Compound	Symmetry	Theory	E_form [eV per atom]
CoPtNi2Si4	Pm	PET-OMat-S (machine-learned potential)	-0.54
Mo3VSe8	Imm2	r2SCAN+rVV10	-0.75